Computed values

(2×1) phase of H-capped Si(001), reaction SnCl2(g) + H* → SnHCl2* (insertion in a surface bond) at a surface Si atom, 2.36 nm² cell by HSE06-D3(BJ)//r2SCAN+rVV10 with a CCSD(T) cluster correction (remark: not checked against measurements) → E(pre-reaction complex) − E(surface) − E(gas-phase reactant) -0.68 eV, ΔE_rxn (separated reactants → product) -0.52 eV
α-cristobalite SiO2(101) with 4.9 F per nm², etch step (*O)3SiF + HCl(g) → (*O)2SiClF + *OH (HCl breaking the Si-O back bond), 1.63 nm² cell by RPBE//r2SCAN+rVV10 (remark: not checked against measurements) → E_ads = E(surface + reactant) − E(surface) − E(reactant) 0.11 eV, reaction energy ΔE_r (product relative to isolated reactants) 1.34 eV, reaction energy at the most favourable site found (product relative to separated reactants) 0.53 eV